Calculated properties

[r²SCAN] In3Ga2P2Sb3 (R3m): unit-cell parameter a = 4.332 Å, lattice parameter c = 53.40 Å, ρ_calc = 5.231 g/cc, mean nearest-neighbour distance = 2.613 Å, shortest Sb–neighbor distance in the first coordination shell = 2.639 Å, longest center-to-vertex distance in the Sb coordination polyhedron = 2.821 Å
[r²SCAN] rhombohedral Zr2VAl3 (R-3m, No. 166), [0001] axis strained uniaxially by -1.2%: unit-cell parameter a = 5.323 Å, lattice parameter c = 12.90 Å, ρ_calc = 4.945 g/cc, mean nearest-neighbour distance = 2.784 Å, shortest V–neighbor distance in the first coordination shell = 2.643 Å, longest center-to-vertex distance in the V coordination polyhedron = 2.643 Å
[r²SCAN] orthorhombic CdZnTe2 (Pmc2_1, No. 26): unit-cell parameter a = 4.451 Å, unit cell dimension b = 7.769 Å, lattice parameter c = 7.355 Å, ρ_calc = 5.654 g/cc, mean nearest-neighbour distance = 2.696 Å, shortest Zn–neighbor distance in the first coordination shell = 2.646 Å
[r²SCAN] corundum-type V2O3 (R-3c, No. 167): unit-cell parameter a = 4.973 Å, lattice parameter c = 14.01 Å, ρ_calc = 4.976 g/cc, mean nearest-neighbour distance = 1.970 Å, shortest O–neighbor distance in the first coordination shell = 1.970 Å, longest center-to-vertex distance in the O coordination polyhedron = 2.065 Å; vs expt.: a = 4.933, c = 13.94 Å (α-Al2O3 type), density = 5.0216 g/cm³ (corundum, 298 K, X-ray diffraction)